Calculated properties

crystal	symmetry	method	result
InGaS3	Ama2, No. 40	HSE06+D3	formation energy per atom -0.76 eV per atom
RaCa2F6	Immm, No. 71	HSE06	net spin moment 0.00 μB/atom